Simulation summary

With r2SCAN+rVV10, we obtain for chalcopyrite zinc silicon phosphide a formation energy from the elements of -0.4 eV per atom. Experiment gives it a formation enthalpy of -123.9 kJ/mol. With r²SCAN, we obtain for the barium cerium aluminum oxide BaCeAl2O6 in #123 a formation energy from the elements of -3.3 eV per atom. Calculations on AlMo2Ti2C3 MAX phase with r²SCAN yield a formation energy from the elements of -0.7 eV per atom. Calculations on ReBa3N4I in #11 with r2SCAN+rVV10 yield a formation energy from the elements of -1.3 eV per atom. With r²SCAN, we obtain for Li2B2F4H4 in #81 a formation energy from the elements of -1.8 eV per atom. With HSE06+D3, we obtain for HgHCO3 in #14 a formation energy from the elements of -1.0 eV per atom. With r²SCAN, we obtain for W2ThSiC in #63 a formation energy from the elements of -0.4 eV per atom. With r²SCAN, we obtain for the potassium sodium sulfide K2Na4S3 in #139 a formation energy from the elements of -1.3 eV per atom. With r²SCAN, we obtain for YScGeH in I4/mmm a formation energy from the elements of -0.8 eV per atom. With r2SCAN+rVV10, we obtain for the sodium arsenide NaAs in #19 a formation energy from the elements of -0.5 eV per atom. Experimentally, it has a formation enthalpy of -96.2 kJ/mol, or -0.499 eV/atom (single crystal, 298.15 K). Calculations on the barium copper oxide BaCu2O2 in #12 with r²SCAN yield a formation energy from the elements of -1.5 eV per atom. With rev-vdW-DF2, we obtain for arsenic telluride in #164 a formation energy from the elements of 0.0 eV per atom. Experimentally, As2Te3 (C2/m) has a formation enthalpy of -38 kJ/mol. With r2SCAN+rVV10, we obtain for ZnSb2O3Cl2 in #62 a formation energy from the elements of -1.5 eV per atom. Calculations on orthorhombic cadmium stannate with r2SCAN+rVV10 yield a formation energy from the elements of -1.6 eV per atom. Calculations on Rh3InPbSe2 in R-3m with r²SCAN yield a formation energy from the elements of -0.5 eV per atom. Calculations on lithium molybdenum selenide in #176 with r2SCAN+rVV10 yield a formation energy from the elements of -0.7 eV per atom. With r2SCAN+rVV10, we obtain for Mo2Se in P4/nmm a formation energy from the elements of -0.1 eV per atom. Calculations on the potassium lead oxide K2Pb2O3 in #166 with r²SCAN yield a formation energy from the elements of -1.4 eV per atom. Calculations on KWSe2 in P-1 with r²SCAN yield a formation energy from the elements of -0.7 eV per atom. Calculations on the lithium rhodium fluoride LiRhF4 in #109 with r²SCAN yield a formation energy from the elements of -2.3 eV per atom. With r2SCAN+rVV10, we obtain for InBa2O3F in #129 a formation energy from the elements of -2.9 eV per atom. Calculations on the barium thallium nitride Ba2TlN in #63 with r2SCAN+rVV10 yield a formation energy from the elements of -0.6 eV per atom. Calculations on Ga2TlAsSe6 in #1 with r2SCAN+rVV10 yield a formation energy from the elements of -0.4 eV per atom. With HSE, we obtain for Ca2CN2F2 in #2 a formation energy from the elements of -2.2 eV per atom.